At the r²SCAN level, the (110) surface of MoPt5Cu4 (P4/mmm) (5.8 Å film) shows a surface formation energy of 2.2 J m⁻². According to GGA-PBEsol, the (110) surface of CaZn2Al2 (P4/nmm) (8.3 Å film) has a surface formation energy of 1.1 J m⁻². According to HSE, the (001) face of TiTaSb (titanium tantalum antimonide) (I4/mmm, no. 139) (7.1 Å film) (remark: doubtful: it includes the strain energy of another functional's geometry) has a surface formation energy of 0.8 J m⁻². At the SevenNet-l3i5 (machine-learned potential) level, the (100) face of EuIr2Si2 (europium iridium silicide) (I4/mmm, no. 139) (6.1 Å film) shows a surface formation energy of 1.5 J m⁻².